DFT results

Calculations on TiSi₂ (Strukturbericht C54), (131) twin boundary, S on Si site (occupying the Si site 1.1 Å away from the GB plane, solute areal density 1/(0.73 nm²), shortest axis a, longest axis c) with r²SCAN (remark: not checked against measurements) yield a segregation energy from a substitutional site in bulk TiSi2 (negative if bound) of -0.17 eV.